Computed values

Compound & Symmetry & System & Method & Computed electronic band gap [eV] & experiment \\
\hline
Sc2Bi2TeSe & P4mm & +2% biaxial strain in the (100) plane, other dimensions held & r2SCAN meta-GGA & 0.00 & - \\
CaSrN$_{4}$ & No. 5 & at p = 4 GPa & DFT (PBEsol) & 0.00 & - \\
MgHCl & No. 194 & - & GLLB-SC & 6.69 & - \\
Al$_{5}$Ag$_{2}$Ta & No. 139 & - & HSE06 hybrid DFT & 0.00 & - \\
Co$_{4}$Ir$_{2}$MoNb & No. 38 & - & r2SCAN meta-GGA & 0.00 & - \\
C$_{5}$As$_{4}$ & No. 161 & at p = 6 GPa & HSE06 hybrid DFT & 0.00 & - \\
InGa4P2As3 & Imm2 & -2% uniaxial strain along [010] & HSE06 hybrid DFT & 1.47 & - \\
TeSe & No. 225 & - & r2SCAN-L & 0.00 & Se0.5Te0.5 (alloy, P3121): optical gap = 0.75 eV (approximate, nominal composition, optical absorption) \\